DFT results

MnNpTiO6 (P-31c, #163)
functional: r²SCAN+U
formation energy relative to the convex hull: 84 meV/atom
crystallographic density Dx: 6.54 g/cm3
ΔHf (incl. SOC): -2.940 eV/atom

Rb6Au2BrCl3 (C2/m, #12)
functional: r²SCAN+rVV10
calculated smallest direct gap including spin–orbit coupling (SOC): 3.49 eV